At the PBE+D3(BJ) level, trigonal VTiS4 in P-3m1, trigonal (-2.4% biaxial strain in the (0001) plane) shows a lattice parameter a of 3.181 Å, a unit-cell parameter c of 11.23 Å, a calculated density of 3.832 g/cm^3, a mean nearest-neighbor separation of 2.358 Å, a min. Ti–1NN distance of 2.374 Å and a longest Ti–neighbour distance in the first coordination sphere of 2.374 Å. At the PBEsol level, Hf2TiO6 in I4/mmm (at 4 GPa) shows a lattice parameter a of 3.483 Å, a unit-cell parameter c of 14.77 Å, a calculated density of 9.282 g/cm^3, a mean nearest-neighbor separation of 2.124 Å, a min. Ti–1NN distance of 2.105 Å and a longest Ti–neighbour distance in the first coordination sphere of 2.105 Å. At the PBEsol level, rhombohedral lanthanum ferrite in R-3c, rhombohedral shows a lattice parameter a of 5.438 Å, a unit-cell parameter c of 13.09 Å, a calculated density of 7.215 g/cm^3, a mean nearest-neighbor separation of 2.035 Å, a min. O–1NN distance of 1.930 Å and a longest O–neighbour distance in the first coordination sphere of 1.930 Å. Measurements on LaFeO3 (orthorhombic, Pnma) find a density of 6.63 g/cm³. At the PBE level, monoclinic FeNi in C2/m, monoclinic (-0.8% uniaxial strain along [001]) shows a lattice parameter a of 8.349 Å, a b lattice parameter of 2.527 Å, a unit-cell parameter c of 4.357 Å, a calculated density of 8.411 g/cm^3, a mean nearest-neighbor separation of 2.463 Å and a min. Ni–1NN distance of 2.463 Å. In the lab, unstrained FeNi (tetrataenite, P4/mmm) shows a density of 8.275 g/cm³ (calculated from cell). According to PBEsol, orthorhombic AgIrRu2 in Pmm2, orthorhombic (+1% biaxial strain in the (001) plane) has a lattice parameter a of 2.740 Å, a b lattice parameter of 17.89 Å, a unit-cell parameter c of 4.725 Å, a calculated density of 14.40 g/cm^3, a mean nearest-neighbor separation of 2.643 Å and a min. Ru–1NN distance of 2.588 Å. According to PBE, monoclinic Au2PdPt in P2/m, monoclinic has a lattice parameter a of 4.958 Å, a b lattice parameter of 2.866 Å, a unit-cell parameter c of 4.964 Å, a calculated density of 17.38 g/cm^3, a mean nearest-neighbor separation of 2.860 Å and a conventional-cell β of 109.6 °. At the PBEsol level, Sn3STe2 in P-3m1 shows a lattice parameter a of 4.327 Å, a unit-cell parameter c of 10.49 Å, a calculated density of 6.277 g/cm^3, a mean nearest-neighbor separation of 3.017 Å, a min. Sn–1NN distance of 2.908 Å and a longest Sn–neighbour distance in the first coordination sphere of 3.129 Å. At the PBEsol level, tetragonal PbHgNa2Li4 in P4/mmm, tetragonal (-0.8% biaxial strain in the (001) plane) shows a lattice parameter a of 4.931 Å, a unit-cell parameter c of 6.730 Å, a calculated density of 4.886 g/cm^3, a mean nearest-neighbor separation of 2.976 Å, a min. Pb–1NN distance of 2.966 Å and a longest Pb–neighbour distance in the first coordination sphere of 3.487 Å.